PBEsol on r2SCAN+rVV10 geometries gives a shorted capacitor of wurtzite Al0.67Sc0.33N (0001) between Ti-ended TiN(111) electrodes (8 cation planes thick, ordered alloy with zigzag chains of the rarer cation, rock-salt TiN strained to fit the film, single domain, with Si in place of all the outermost cations at its top interface) (remark: not checked against measurements; the electrode is strained by up to 5.6%; an interface reacted; carriers spilled into the film in r2SCAN+rVV10, so barriers and fields reflect a pinned band edge, not the interface; such voltages were far off in lab checks, mostly with the wrong sign) a built-in potential at zero displacement field (top minus bottom electron barrier) of -0.44 V. r2SCAN+rVV10 gives the Pt(111)/w-Al$_{0.67}$Sc$_{0.33}$N(0001)/Pt(111) capacitor in short circuit (8 cation planes thick, ordered alloy with zigzag chains of the rarer cation, fcc Pt strained to fit the film, abrupt single-domain model, with Mo in place of the metal of the electrode's first plane at its top interface) (remark: not checked against measurements; an electrode reconstructed; such voltages were far off in lab checks, mostly with the wrong sign) a built-in potential at zero displacement field (top minus bottom electron barrier) of -0.86 V. TASK on r2SCAN+rVV10 geometries gives a shorted capacitor of polar (Pca21) Hf0.5Zr0.5O2 (001) between Ta-ended TaN(111) electrodes (8 cation planes thick, ordered alloy, rock-salt TaN strained to fit the film, abrupt single-domain model, polarization counted from cubic fluorite, with 1/2 O added and 1/2 H added for each outermost cation at its top interface) (remark: not checked against measurements; an electrode reconstructed; such voltages were far off in lab checks, mostly with the wrong sign) a built-in potential at zero displacement field (top minus bottom electron barrier) of -0.55 V. PBEsol on r2SCAN+rVV10 geometries predicts that a shorted capacitor of wurtzite Al0.67Sc0.33N (0001) between Mo(110) electrodes (8 cation planes thick, ordered alloy with zigzag chains of the rarer cation, bcc Mo strained to fit the film, single domain, with Mg in place of all the outermost cations at its top interface) (remark: not checked against measurements; an interface reacted; such voltages were far off in lab checks, mostly with the wrong sign) has a built-in potential at zero displacement field (top minus bottom electron barrier) of 0.23 V. r2SCAN+rVV10 gives a ferroelectric o-phase (Pca21) Hf$_{0.5}$Zr$_{0.5}$O$_2$ (001) layer between two grounded Mo (110) contacts (8 cation planes thick, ordered alloy, bcc Mo strained to fit the film, abrupt single-domain model, polarization counted from cubic fluorite, with Hf in place of all the outermost cations at its top interface) (remark: not checked against measurements; such voltages were far off in lab checks, mostly with the wrong sign) a built-in potential at zero displacement field (top minus bottom electron barrier) of -0.06 V. LDA on r2SCAN+rVV10 geometries predicts that a shorted capacitor of polar (Pca21) Hf0.5Zr0.5O2 (001) between W(110) electrodes (8 cation planes thick, ordered alloy, bcc W strained to fit the film, single domain, polarization counted from cubic fluorite, with Ge in place of all the outermost cations at its top interface) (remark: not checked against measurements; an interface reacted; such voltages were far off in lab checks, mostly with the wrong sign) has a built-in potential at zero displacement field (top minus bottom electron barrier) of 0.35 V.